First-principles data

Within HSE06, the vacancy–magnesium complex (V_O–Mg_Ti) in rutile TiO₂ in P4₂/mnm (charge -1, spin 1/2, about C1 symmetry, nucleus: Ti with 6 O at 1.91 to 2.03 Å, 3.53 Å from the atom with the most spin, mean of 2 alike) (remark: hardly checked against measurements for such a metal; much of the isotropic part may be the PAW potential's error; the orbital term is left out, and may be large) is found to have a principal ⁴⁷Ti hyperfine value (smallest in size) of -1.73 MHz, a principal ⁴⁷Ti hyperfine value (middle in size) of -1.98 MHz, a principal ⁴⁷Ti hyperfine value (largest in size) of -2.94 MHz and a core-polarization part of the isotropic ⁴⁷Ti hyperfine coupling of 0.99 MHz.